Simulation summary

Calculations on adsorbed SiCHCH$_{2}$ on θ-CuAl$_{2}$(101) with mixed Al/Cu termination with rev-vdW-DF2 yield a length of the C–Si bond in the adsorbed state of 1.90 Å.